Calculated properties

EAM (force field) run on tetragonal NiPd₂Fe in #139 finished: B0 = 169 GPa